Relaxed structures from a DFT study of the reaction MoCl* → Mo* + Cl* on Si-terminated Mo3Si(110) precovered with 5.9 O per nm²

They can include metastable forms and reference structures, such as a clean host or a free molecule. Learned potentials proposed many of the starting structures, and made any amorphous part.

A slab (Mo48O8Si24), relaxed in rev-vdW-DF2 with the first 32 atoms held:
80
Lattice="11.9807 0 0 -3.9936 11.2955 0 0 0 22.5" pbc="T T F"
Si 5.99 0 6
Si 9.984 1.412 6
Si 1.997 2.824 6
Si 5.99 4.236 6
Si -1.997 5.648 6
Si 1.997 7.06 6
Si 5.99 8.472 6
Si -1.997 9.884 6
Mo 0.499 0.706 6.865
Mo 3.494 0.706 6.865
Mo -0.499 3.53 6.865
Mo 8.486 3.53 6.865
Mo 4.493 6.354 6.865
Mo 7.488 6.354 6.865
Mo 0.499 9.178 6.865
Mo 3.494 9.178 6.865
Mo 7.987 0.706 7.729
Mo 5.99 2.118 7.729
Mo 3.994 3.53 7.729
Mo 1.997 4.942 7.729
Mo 0 6.354 7.729
Mo -1.997 7.766 7.729
Mo 7.987 9.178 7.729
Mo 5.99 10.589 7.729
Mo 1.498 2.118 8.594
Mo 10.483 2.118 8.594
Mo 6.489 4.942 8.594
Mo 9.485 4.942 8.594
Mo 2.496 7.766 8.594
Mo 5.491 7.766 8.594
Mo -1.498 10.589 8.594
Mo 1.498 10.589 8.594
Si 3.994 1.405 9.424
Si 3.984 5.625 9.426
Si 11.966 0.015 9.467
Si 8.004 2.844 9.458
Si -0.004 4.213 9.496
Si 7.983 7.055 9.451
Si 0.015 8.476 9.453
Si 3.981 9.877 9.454
Mo 6.557 0.759 10.312
Mo 5.465 3.436 10.295
Mo 2.552 3.575 10.328
Mo -1.449 6.4 10.341
Mo -2.51 9.101 10.293
Mo 6.558 9.226 10.335
Mo 9.459 0.637 10.361
Mo 1.461 6.289 10.356
Mo 1.951 0.669 11.117
Mo 5.884 6.323 11.133
Mo 3.923 7.761 11.141
Mo -0.004 10.647 11.127
Mo 9.917 3.602 11.186
Mo 7.899 5.009 11.173
Mo 1.957 9.245 11.2
Mo -0.002 2.163 11.294
Mo 4.492 2.036 12.112
Mo 7.478 2.256 12.101
Mo 3.535 4.943 12.112
Mo 8.37 7.788 12.114
Mo -0.515 7.861 12.148
Mo 4.465 10.525 12.132
Mo 0.495 4.935 12.204
Mo 7.517 10.467 12.255
Si 6.069 0.116 12.723
Si 10.043 1.364 12.734
Si 2.191 2.684 12.727
Si 5.887 4.178 12.706
Si -1.977 5.64 12.731
Si 5.8 8.375 12.705
Si -1.976 9.893 12.698
Si 2.152 7.07 12.759
O 8.479 5.978 13.248
O 1.218 8.333 13.248
O 9.167 2.676 13.251
O 0.65 3.075 13.259
O 2.111 5.631 13.592
O -0.679 6.164 13.614
O 7.178 8.756 13.601
O 5.96 11.251 13.614
